At the DFT (r2SCAN) level, ZrGeO4 (#14) shows a mean Zr–neighbor distance (6 nearest neighbors) of 2.095 Å. At the DFT (PBEsol) level, TiHf2NbC4 (#160) shows a bulk elastic modulus of 269 GPa. At the hybrid DFT (HSE06) level, the (100) surface of Ni4ZnO5 (C2/m) (8.5 Å film) (remark: not the ground state; doubtful) shows a calculated energy band gap of 0.38 eV. At the hybrid DFT (HSE06) level, a (110) slab of TaRh5Ga4 (#123) (6.2 Å thick film) shows a calculated energy band gap of 0.00 eV. At the HSEsol+SOC level, a (110) slab of RuPdAs (#216) (8.1 Å thick film) (remark: doubtful: it includes the strain energy of another functional's geometry) shows a surface energy of 1.67 J/m2. At the PET-MAD-S 1.6 (machine-learned potential) level, In6Ga2PNAs6 (#1) shows an isotropic aggregate VP of 4.366 km s⁻¹, an aggregate shear-wave velocity VS of 2.382 km s⁻¹ and a Debye temperature (elastic) of 271.4 K. At the r²SCAN+SOC level, a (010) slab of CuCdGaS3 (#8) (7.7 Å thick film) (remark: doubtful: it includes the strain energy of another functional's geometry) shows a surface energy of 0.44 J/m2. According to DFT (r2SCAN), a neutral As-on-Ir antisite in LaIrAs2 (R-3m) (32-atom cell) has an average outward displacement of the defect's nearest neighbors of 0.150 Å and a largest displacement magnitude among host-lattice atoms of 0.161 Å.